DFT results

Within RPBE, W substituting for Ru at the Σ3 (111)[1-10] symmetric tilt grain boundary in CsCl-type RuAl (1.62 solute atoms per nm²) (remark: not checked against measurements) is found to have a segregation energy at the most favourable site relative to the corresponding bulk RuAl site, negative if bound of -0.79 eV.